Task: estimate the DFT (r2SCAN) result for the point defect Co(Ga) in ordered Ga₀.₂₅Al₀.₇₅P (P4̄3m) (chemically ordered alloy) (remark: this charge state isn't settled).
Answer: distance from the Co atom to its nearest neighbour, P (charge 0) 2.26 Å and displacement of the Co atom from the lattice site (charge 0) 0.00 Å